Simulation summary

formula	case	theory	remark	a_iso(⁶⁷Zn) [MHz]	smallest-magnitude principal component of the zinc-67 hyperfine interaction [MHz]	intermediate-magnitude ⁶⁷Zn A-tensor principal component [MHz]	⁶⁷Zn hyperfine tensor eigenvalue of greatest magnitude [MHz]
amorphous Ga-Zn oxide (Ga:Zn = 1:5)	Zn atom (neighbours O at 1.88, 1.96, 2.09 and 2.15 Å; nearest metal Zn at 2.66 Å; 4.24 Å from the defect) at interstitial H (charge 0; as H on metal; nearest metals Zn at 1.7 Å, Zn at 1.8 Å, Zn at 2.4 Å, Zn at 2.7 Å and Zn at 3.4 Å)	LAK on r2SCAN geometries	a learned potential made the glass; the structure isn't a minimum in HSE06; the isotropic part lacks core polarization; this form is never the stable one in HSE06	-7.4	-4.3	-8.0	-9.8
amorphous gallium zinc oxide with an atomic Ga:Zn ratio of 1:2	Zn atom (neighbours O at 1.90, 1.90, 1.98 and 2.22 Å; nearest metal Ga at 2.84 Å; 4.76 Å from the defect) at an O vacancy (charge +1; the missing O was bonded to 1 Ga and 2 Zn; nearest metals Ga at 1.7 Å, Zn at 2.0 Å, Zn at 2.3 Å, Ga at 3.2 Å and Ga at 3.5 Å)	LAK on r2SCAN geometries	not checked against measurements; a learned potential made the glass; the isotropic part lacks core polarization; this form is never the stable one in HSE06	18.0	16.4	17.6	19.9
melt-quenched amorphous InGaZnO4 (quench rate 270 K/ps)	Zn atom (neighbours O at 1.94, 2.00, 2.06 and 2.20 Å; nearest metal Zn at 3.11 Å; 2.09 Å from the defect) at an O vacancy (charge +1; the missing O was bonded to 2 In and 2 Zn; nearest metals Zn at 1.8 Å, In at 2.0 Å, Zn at 2.1 Å, In at 2.4 Å and Ga at 3.4 Å)	HSE06 on r2SCAN geometries	not checked against measurements; a learned potential made the glass; it may ionize in a larger cell; the isotropic part lacks core polarization; this form is never the stable one in HSE06	65.7	62.6	63.6	70.8
amorphous Ga-Zn oxide (Ga:Zn = 1:1)	Zn atom (neighbours O at 1.92, 1.93, 1.97 and 2.02 Å; nearest metal Ga at 2.93 Å; 4.9 Å from the defect) at an O vacancy holding one H (charge 0; as H on metal; the missing O was bonded to 2 Ga and 1 Zn; nearest metals Ga at 1.9 Å, Ga at 1.9 Å, Zn at 2.0 Å, Ga at 3.6 Å and Ga at 3.6 Å)	DFT (r2SCAN)	not checked against measurements; a learned potential made the glass; it may ionize in a larger cell; the isotropic part lacks core polarization; this form is never the stable one in HSE06	17.1	16.2	16.8	18.4
amorphous In-Ga-Zn oxide (In:Ga:Zn = 3:1:2)	Zn atom (neighbours O at 1.95, 1.96, 1.98 and 2.14 Å; H at 1.73 Å; nearest metal Ga at 2.88 Å; 1.73 Å from the defect) at interstitial H (charge 0; as H on metal; nearest metals Zn at 1.7 Å, In at 2.6 Å, In at 2.7 Å, Zn at 3.0 Å and Ga at 3.0 Å)	LAK on r2SCAN geometries	a learned potential made the glass; the structure isn't a minimum in HSE06; the isotropic part lacks core polarization; this form is never the stable one in HSE06	-51.1	-25.4	-58.8	-69.0
amorphous oxide with a metal composition of In:Ga:Zn = 1:3:6	Zn atom (neighbours O at 1.87, 1.88 and 1.94 Å; H at 1.66 Å; nearest metal Zn at 3.06 Å; 1.66 Å from the defect) at interstitial H (charge 0; as H on metal; nearest metals Zn at 1.7 Å, Zn at 1.7 Å, Zn at 2.8 Å, Zn at 3.0 Å and Zn at 3.1 Å)	HSE06 on r2SCAN geometries	a learned potential made the glass; the structure isn't a minimum in HSE06; the isotropic part lacks core polarization; this form is never the stable one in HSE06	-49.7	-31.7	-52.6	-64.9
amorphous In-Zn oxide (In:Zn = 1:3)	Zn atom (neighbours O at 1.92, 1.95 and 1.98 Å; H at 1.63 Å; nearest metal Zn at 2.82 Å; 1.63 Å from the defect) at an O vacancy holding two H (charge +1; as two H on metals; the missing O was bonded to 1 In and 3 Zn; nearest metals Zn at 1.9 Å, Zn at 2.1 Å, Zn at 2.2 Å, In at 2.4 Å and Zn at 3.0 Å)	DFT (r2SCAN)	a learned potential made the glass; the structure isn't a minimum in HSE06; the isotropic part lacks core polarization; this form is never the stable one in HSE06	27.4	20.4	24.4	37.5
amorphous Ga-Zn oxide (Ga:Zn = 2:1)	Zn atom (neighbours O at 1.89, 1.94 and 1.97 Å; H at 1.75 and 1.83 Å; nearest metal Ga at 2.73 Å; 1.75 Å from the defect) at an O vacancy holding two H (charge +1; as two H on metals; the missing O was bonded to 2 Ga and 1 Zn; nearest metals Zn at 1.8 Å, Ga at 1.9 Å, Ga at 2.2 Å, Ga at 3.0 Å and Ga at 3.3 Å)	HSE06 on r2SCAN geometries	a learned potential made the glass; the structure isn't a minimum in HSE06; the isotropic part lacks core polarization; this form is never the stable one in HSE06	-43.2	-29.6	-46.1	-53.7
amorphous indium zinc oxide with an atomic In:Zn ratio of 1:2	Zn atom (neighbours O at 1.93, 2.03, 2.05 and 2.10 Å; H at 1.76 Å; nearest metal In at 3.02 Å; 1.76 Å from the defect) at interstitial H (charge 0; as H on metal; nearest metals Zn at 1.8 Å, Zn at 1.8 Å, In at 3.0 Å, In at 3.1 Å and Zn at 3.2 Å)	LAK on r2SCAN geometries	a learned potential made the glass; the structure isn't a minimum in HSE06; the isotropic part lacks core polarization; this form is never the stable one in HSE06	-35.7	-20.9	-34.5	-51.8
amorphous In-Zn oxide (In:Zn = 1:5)	Zn atom (neighbours O at 1.90, 2.04 and 2.20 Å; nearest metal Zn at 2.71 Å; 1.8 Å from the defect) with the most spin in its sphere at an O vacancy (charge +1; the missing O was bonded to 4 Zn; nearest metals Zn at 1.8 Å, Zn at 2.1 Å, Zn at 2.3 Å, Zn at 2.6 Å and Zn at 3.6 Å)	LAK on r2SCAN geometries	not checked against measurements; a learned potential made the glass; it may ionize in a larger cell; the isotropic part lacks core polarization; this form is never the stable one in HSE06	266	257	258	282